Calculated properties

Calculations on Ca4SnSe2S3 (010) in Cmcm, no. 63 with r2SCAN yield a surface energy of 0.10 J m⁻².
Calculations on Ba3IrC (001) in Pmmm, no. 47 with r2SCAN yield a surface energy of 0.30 J m⁻².
With r2SCAN+rVV10, we obtain for Cs7Zn12InSe16 (-111) in P1, no. 1 (alternative slab cut) a surface energy of 0.38 J m⁻².
Calculations on PbScIn9Hf(BO3)12 (0001) in P3, no. 143 with r2SCAN (remark: may be polar) yield a surface energy of 0.53 J m⁻².
With r2SCAN+rVV10, we obtain for Sc4TaN5 (105) in Immm, no. 71 a surface energy of 1.71 J m⁻².
Calculations on S3O9 (10-11) in R3m, no. 160 with r2SCAN yield a surface energy of 0.03 J m⁻².
Calculations on TiTa2O7 (10-1) in P-1, no. 2 with r2SCAN yield a surface energy of 0.91 J m⁻².
Calculations on Ca4PtO6 (12-32) in R-3c, no. 167 with r2SCAN yield a surface energy of 1.31 J m⁻².
Calculations on the (010) surface of RaCu2ThS4 in Cm with r2SCAN yield a surface energy of 0.75 J m⁻².
With r2SCAN, we obtain for ordered Ga0.75Al0.25P (211) in I-42m, no. 121 a surface energy of 1.12 J m⁻².
With r2SCAN, we obtain for ordered Ta1.5Nb0.5Si (201) in Cmmm, no. 65 a surface energy of 2.75 J m⁻².
Calculations on the (101) surface of YAg8Al4 in I4/mmm with r2SCAN yield a surface energy of 1.15 J m⁻².
With r2SCAN+rVV10, we obtain for LiAuIn2 (311) in Fm-3m, no. 225 a surface energy of 0.52 J m⁻².
With r2SCAN+rVV10, we obtain for BaSnSeS (110) in P2_1/c, no. 14 a surface energy of 0.46 J m⁻².
With r2SCAN+rVV10, we obtain for BaInAsTe (011) in P2_1/c, no. 14 a surface energy of 0.43 J m⁻².
With r2SCAN+rVV10, we obtain for Cd6ZnSb2Te4 (016) in C2, no. 5 (remark: may be polar) a surface energy of 0.45 J m⁻².
Calculations on the (101) surface of ZrZnAlGe in I-4m2 with r2SCAN yield a surface energy of 1.33 J m⁻².
Calculations on In2Se (10-10) in P-3m1, no. 164 with r2SCAN+rVV10 yield a surface energy of 0.37 J m⁻².
Calculations on Mg15BeSnSi15As24P8 (-122) in P1, no. 1 with r2SCAN yield a surface energy of 0.77 J m⁻².
Calculations on ScHf3TiMoN6 (111) in C2, no. 5 with r2SCAN yield a surface energy of 2.18 J m⁻².
With r2SCAN, we obtain for the (4-3-11) surface of Y6Pt7Ag in R-3 a surface energy of 1.22 J m⁻².
With r2SCAN+rVV10, we obtain for BaLuYSn2Se (001) in I-4m2, no. 119 a surface energy of 0.43 J m⁻².
With r2SCAN, we obtain for the (10-11) surface of C53O in R3m (remark: may be polar) a surface energy of 4.16 J m⁻².
With r2SCAN, we obtain for the (001) surface of K4Hf3Ti9N16 in P4mm a surface energy of 1.28 J m⁻².